First-principles data

formula; space group; functional; permittivity at 633 nm (ε1); permittivity at 633 nm (ε2)
Bi2Pd3Ca2; No. 12; r2SCAN; -0.35; 14
Bi3Au3Sr; No. 176; r2SCAN+rVV10; 0.31; 29
Ga8Mg3La3; No. 71; r2SCAN; -0.79; 29
In5Au2Sc4; No. 10; r2SCAN; -3.5; 18
Y2Pd5Au5; C2/m; r2SCAN; -0.19; 19
InRhCoZr; No. 216; r2SCAN; 12; 17
In4Au3K; No. 123; r2SCAN; -21; 17
Au2AgTa; No. 160; r2SCAN; -18; 22
RuV12Ge3; No. 47; r2SCAN; -5.6; 29
Sn2Ga3Mg8; No. 65; r2SCAN; 1.3; 33
Sn3Ti5Se; No. 193; r2SCAN; 2.0; 17
Fe; No. 227; r2SCAN; -7.6; 27
PdBaGe2; No. 166; r2SCAN; 0.48; 12
Fe4Ir2AlSi; P-4m2; r2SCAN; -0.72; 34
Ga4Ca; No. 139; r2SCAN; 5.4; 31
Ir3CoZr2Si4; No. 115; r2SCAN; 1.4; 21
Ca3Ni2; R-3; r2SCAN; -3.5; 14
La6Co2Rh; P-31m; r2SCAN+rVV10; -0.92; 17
Mn2La2BaO7; No. 139; r2SCAN+U; 1.2; 2.3
Ag2Pd3Sb2; No. 166; r2SCAN; -5.5; 18
YIn2Sn; I-4m2; r2SCAN; -6.8; 49
In2Sc6ON; No. 225; r2SCAN; 0.96; 16
Rh5In2As; Pbam; r2SCAN; -7.8; 27
Al3Cu2NiHfY2; No. 38; r2SCAN; 0.62; 19